First-principles data

O-site F in amorphous In-Zn mixed oxide ([In]:[Zn] = 5:1), at an O site originally bonded to Zn at 1.90 Å, In at 2.09 Å, In at 2.22 Å; HSE06 (relaxed in HSE06) (remark: a learned potential made the glass; not checked against measurements; one site in one model); reaction energy of filling the O vacancy (negative if favourable) (from ½F2, charge 0 when empty and +1 when filled, Fermi level at the conduction band minimum) -6.40 eV; reaction energy of filling the O vacancy (negative if favourable) (from ½F2, charge +2 when empty and +1 when filled, Fermi level at the conduction band minimum) -3.49 eV
polar o-phase (Pca21) ZrO2 (011) film with 8 layers of metal ions and vacuum on both sides, polar axis c, with 3 HF taken up on each face per 38 Å² cell; r2SCAN+rVV10 (remark: not checked against measurements; includes the effect of the field from its faces' net charge); excess stress per face along the cell's 5.27 Å edge (positive if tensile) -1.07 N/m; excess stress per face perpendicular to the cell's 5.27 Å edge (positive if tensile) -2.57 N/m; magnitude of the shear excess stress per face along the cell's 5.27 Å edge 0.35 N/m
a-Na2Si2O5, reaction Na-O + H2O → Na-OH + H-O of one molecule with one Na-O bond, lowest found in a search over such bonds; PBE0-D3(BJ) on r2SCAN+rVV10 geometries (remark: the same calculation in r2SCAN+rVV10 missed its lab check on reaction energies; a learned potential made the glass; the search is unsure in glasses with a metal; the product is barely a minimum); reaction energy (from the free gas and the empty glass, negative if favourable) -0.97 eV
a-InGaO (In:Ga = 3:1), In atom (bonded to 6 O; 3.85 Å from the defect) at an O vacancy holding one H (charge +1; as H on metal; the missing O was bonded to 2 In and 2 Ga; nearest metals Ga at 2.0 Å, In at 2.1 Å, Ga at 2.3 Å, In at 2.7 Å and Ga at 3.3 Å); LAK on r2SCAN geometries (remark: such values missed their lab check, which had only other elements; a learned potential made the glass); quadrupole coupling C_Q of ¹¹⁵In -125 MHz
gaseous ZrCl(OH)⁻, doublet, anion of: chloro(hydroxo)zirconium; ωB97X-D3(BJ); harmonic wavenumber (mode 1 of 6 in ascending order) 30 cm-1; harmonic wavenumber (mode 2 of 6 in ascending order) 312 cm-1; harmonic wavenumber (mode 3 of 6 in ascending order) 314 cm-1; harmonic wavenumber (mode 4 of 6 in ascending order) 324 cm-1; harmonic wavenumber (mode 5 of 6 in ascending order) 620 cm-1; harmonic wavenumber (mode 6 of 6 in ascending order) 4039 cm-1
HfO2 (polar orthorhombic, Pca2_1) co-doped with Gd on 12.5% and Ge on 6.25% of cation sites, with charge-compensating vacancies on 3.12% of the O sublattice, stress-free, one quasi-random Hf26Gd4Ge2O62 cell, single domain, axis 1 the long one and 3 along the polarization as counted from fluorite; r2SCAN+rVV10 (remark: not checked against measurements); piezoelectric constant d33 -1.6 pm/V; piezoelectric constant d31 0.8 pm/V; piezoelectric constant d32 -1.7 pm/V; piezoelectric constant d15 4.1 pm/V; piezoelectric constant d24 15.4 pm/V; piezoelectric constant d33,f of a clamped film (along c) -2.00 pm/V
bare copper(111), reaction MoCl5 → MoCl4* + Cl*, 0.88 nm² cell; optB88-vdW//r2SCAN+rVV10 (remark: not checked against measurements); reaction energy (from the separated reactants to the adsorbed products) -2.86 eV
Si3N4(10-10) (β phase, NH2: 4.5 nm⁻², NH: 4.5 nm⁻²), surface N atom (bonded to H and Si, and to Hf of the adsorbate; donating an H bond to N; level with the adsorbate-free surface's top heavy atom) beside the adsorbed product of the step N-H* + Hf(NMe2)4 → N-Hf(NMe2)3* + HNMe2, coverage 0.76 per nm²; PBEsol ΔSCF on r2SCAN+rVV10 geometries (remark: its lab check passed, but had no case like this; the product may have lower forms); core-level N 1s binding energy (from the vacuum level of the adsorbate-free surface, calibrated to one measured line) 400.73 eV; core-level N 1s binding-energy shift (relative to the substrate's own line) -0.74 eV
thermal ALD of TiSi2 on Si-terminated C54-TiSi2(111) using a TiI4/SiCl4/H2 pulse sequence, doses: 10 Pa for 2 s then 100 Pa for 10 s then 100 Pa for 10 s, with 5 s purges; a mean-field microkinetic model on r2SCAN+rVV10//rev-vdW-DF2 (worse than guessing on published processes) (remark: this model missed its lab check; saturation is unsure, as dense layers rebuild the surface; no growth of TiSi2; that may be false, as this functional puts deposition too far uphill; not yet steady); net Si growth per cycle (200 °C) -0.0052 atoms/nm²; net Ti growth per cycle (200 °C) 0.00 atoms/nm²
monoclinic hafnium oxide, substitutional Cr on the Hf site (Cr_Hf), charge 0, spin 1, about C1 symmetry, nucleus: Cr with 6 O at 1.80 to 2.28 Å, part of the defect and with the most spin; DD-PBE0 on HSE06 geometries; net spin on the atom (in its Voronoi cell) 2.056 electrons
diamond cubic Si (Fd-3m), Y on Si's site; r2SCAN; distance from the Y atom to its nearest neighbour, Si (charge +1) 2.70 Å; displacement of the Y atom from the lattice site (charge +1) 1.06 Å; distance from the Y atom to its nearest neighbour, Si (charge 0) 2.70 Å; displacement of the Y atom from the lattice site (charge 0) 1.02 Å; distance from the Y atom to its nearest neighbour, Si (charge -1) 2.72 Å; displacement of the Y atom from the lattice site (charge -1) 1.01 Å
amorphous In-Ga oxide (In:Ga = 2:1), O atom (bonded to 3 In; 3.91 Å from the defect) at interstitial H (charge -1; as H on metal; nearest metals In at 1.8 Å, In at 2.2 Å, In at 2.5 Å, In at 3.0 Å and In at 3.2 Å); HSE06 on r2SCAN geometries (remark: such values missed their lab check; a learned potential made the glass; usually not the lowest form at this charge; includes a lasting rearrangement of the glass); quadrupole coupling C_Q of ¹⁷O 4.49 MHz
gas-phase oxidative-addition pathway from RhCl(CO)2 + NH3 to RhH(NH2)Cl(CO)2; r2SCAN-D4//ωB97X-D3(BJ) (remark: the same calculation in ωB97M-V missed its lab check on activation energies); activation enthalpy at 298 K (from separated reactants, singlet path) 29.0 kJ/mol
alpha-quartz SiO2 (P3221), interstitial Au, net spin 1 μB at charge 0 and 0 μB at charge -1, in a metastable form at charge 0; HISS (remark: one charge is never the lowest (negative U); such barriers missed their lab check, and real ones can be far lower); Marcus capture barrier (hole capture at charge -1) 1.95 eV
0.25 ML O(hcp)/Ru(0001)-(2×2), surface Ru atom (bonded to 9 Ru, and to I of the adsorbate; 1.2 Å below the adsorbate-free surface's top heavy atom) beside intact adsorbed EtI, coverage 0.99 per nm²; r2SCAN ΔSCF on r2SCAN+rVV10 geometries (remark: its lab check passed, but had no case like this); core-level Ru 3d5/2 binding energy (from the Fermi level, calibrated to one measured line) 279.59 eV; core-level Ru 3d5/2 binding-energy shift (relative to the substrate's own line) -0.41 eV; initial-state part of the Ru 3d5/2 shift (relative to the substrate's own line) -0.39 eV; final-state (screening) part of the Ru 3d5/2 shift (relative to the substrate's own line) -0.02 eV
zinc-blende aluminum antimonide, substitutional O on the Sb site (O_Sb), charge -1, O relaxed off the site, no free-carrier scattering, 1e20 defects/cm³; HSE06 (partly with r2SCAN force constants) + T-matrix and Boltzmann transport (remark: the same calculation in r2SCAN missed its lab check on dopants that give free carriers; the defect's scattering is probably a little low); lattice thermal conductivity at 300 K (free paths limited by boundaries to 20 nm) 3.53 W/(m K); lattice thermal conductivity at 300 K (free paths limited by boundaries to 100 nm) 5.70 W/(m K); lattice thermal conductivity at 300 K (free paths limited by boundaries to 1000 nm) 7.75 W/(m K)
gaseous Mo(OMe)3, name: trimethoxomolybdenum; ωB97X-D3(BJ); Hirshfeld charge on the Mo atom 0.69 e; Hirshfeld charge on each methoxo ligand -0.23 e; Hirshfeld spin population on the Mo atom 2.66; Hirshfeld spin population on each methoxo ligand 0.11
MgO (Fm-3m), Bi on Mg's site, with the pure elements as reservoirs; rev-vdW-DF2 with HSE06 band edges (remark: not checked against measurements); formation energy with Fermi level in mid gap 6.97 eV; most stable charge with Fermi level in mid gap 1 e
wurtzite-type AlN with calcium substituted on 25% and titanium on 25% of the cation sites, stress-free, one quasi-random Al24Ca12Ti12N48 cell; LDA (remark: the same calculation in r2SCAN+rVV10 missed its lab check); optical permittivity perpendicular to c 6.01; optical permittivity along c 6.17
gas-phase reaction SnMe3(GeH3) → SnMe3 + GeH3; a collision-limit estimate on CCSD(T)//PBE0-D3(BJ) (remark: not checked against measurements); log10 of an upper bound on the high-pressure rate constant in s⁻¹ (200 °C) -12.2; log10 of an upper bound on the high-pressure rate constant in s⁻¹ (300 °C) -6.9; log10 of an upper bound on the high-pressure rate constant in s⁻¹ (400 °C) -3.2
NbH(ads) on NbSi2(10-12) with Si termination; optB88-vdW//rev-vdW-DF2 (remark: the same calculation in rev-vdW-DF2 missed its lab check; the surface itself rearranges); formation energy (against Nb(s) and H2(g)) -0.05 eV
a-InZnO (In:Zn = 1:1), In atom (neighbours O at 2.08, 2.10, 2.14, 2.27 and 2.32 Å; nearest metal In at 3.23 Å; 3.03 Å from the defect) at interstitial H (charge 0; as H on metal; nearest metals Zn at 1.7 Å, In at 2.1 Å, Zn at 2.4 Å, Zn at 2.9 Å and In at 3.0 Å); LAK on r2SCAN geometries (remark: a learned potential made the glass; the structure isn't a minimum in HSE06; this form is never the stable one in HSE06); net s spin on the atom (in its PAW sphere) -0.002 electrons; net p spin on the atom (in its PAW sphere) -0.002 electrons; net d spin on the atom (in its PAW sphere) 0.000 electrons
three-step thermal ALD of Mo on the Mo(110) surface with sequential MoO2I2, O2 and H2 exposures, doses: 10 Pa for 2 s then 100 Pa for 10 s then 100 Pa for 10 s, with 5 s purges; a mean-field microkinetic model on r2SCAN+rVV10//rev-vdW-DF2 (worse than guessing on published processes) (remark: this model missed its lab check; saturation is unsure, as dense layers rebuild the surface; no growth of Mo, with solid MoO2 favoured; that may be false, as this functional puts deposition too far uphill); net Mo growth per cycle (100 °C) 0.00 atoms/nm²; net Mo growth per cycle (200 °C) 0.00 atoms/nm²; net Mo growth per cycle (300 °C) 0.00 atoms/nm²; net Mo growth per cycle (400 °C) 0.00 atoms/nm²
amorphous In-Ga-Zn oxide (In:Ga:Zn = 5:1:3), O atom (bonded to 2 In and 2 Zn at 1.91 to 2.27 Å), defect-free, quenched sample 2; r2SCAN with semicore states (remark: such values missed their lab check; a learned potential made the glass); quadrupole coupling C_Q of ¹⁷O 2.04 MHz